formula, space group, system, method, remark, result
AlB2Cr2, Cmmm, -, r²SCAN, -, formation energy -0.4 eV per atom
CoO6Ru2, P-31m, -, r2SCAN+U+rVV10, -, net magnetic moment μ 0.3 μ_B/atom
CuO2Pt, Pmna, -, r²SCAN, -, max. atomic moment 0.58 Bohr magnetons; saturation magnetic polarisation Js 0.00 T; E(lowest non-FM order) − E(FM) -33 meV per magnetic atom
GeMn2Ni2Te, P-4m2, -, r²SCAN, -, formation energy -0.3 eV per atom
Co2K2O9W2, I4/mmm, -, r²SCAN, -, mean atomic volume 13 Å^3/atom
O5TiV2, Cc, -, r2SCAN+U, -, mean atomic volume 10 Å^3/atom
AsLa2RbS2, P-3m1, -, r²SCAN, -, ion-clamped dielectric constant (r²SCAN) 6.33
BeSiV, Pnma, -, r²SCAN, -, net magnetic moment μ 0.0 μ_B/atom
CrO6RuSb, P42nm, -, r2SCAN+U, -, ρ_calc 6.37 g/cm³; energy above the lowest-energy combination of other phases 6 meV atom⁻¹
Fe4K2O10U, R3, -, r2SCAN+U, -, mean atomic volume 13 Å^3/atom
Al3B5C, P-62m, -, PBE, -, mean atomic volume 9 Å^3/atom
AgCd2Se4Tl, I-42m, -, PBEsol, -, ρ_calc 6.26 g/cm³; density of states at the Fermi energy 0.00 per eV per atom
BH7Hf, Pccm, -, PBE, -, mean atomic volume 8 Å^3/atom
Ho4MgS7, Cm, -, HSE06, 4f moments left out, net magnetic moment μ 0.0 μ_B/atom
Os3Pd4Re5, R3m, (0001) face, r²SCAN, -, E_surf 1.3 J m-2
Li3S4Ta, P-43m, -, r²SCAN, -, ion-clamped dielectric constant (r²SCAN) 2.85